First-principles data

Crystal & System & Functional & Isotropic ¹³C hyperfine coupling a [MHz] & Axial ¹³C hyperfine coupling b (A∥ = a + 2b) [MHz] & Net spin on the atom (in its Voronoi cell) [electrons] & Net p spin on the atom (in its PAW sphere) [electrons] \\
\hline
4H-SiC & vanadium substitutional on silicon paired with interstitial carbon, 4H polytype, charge +2, spin 1/2, on the quasi-cubic site of Si, about Cs symmetry, nucleus: C with 1 C at 1.46 Å, 3 Si at 1.91 to 2.17 Å and 1 V at 2.13 Å, 2.13 Å from the atom with the most spin & HSE & -9.45 & 6.88 & 0.062 & 0.025 \\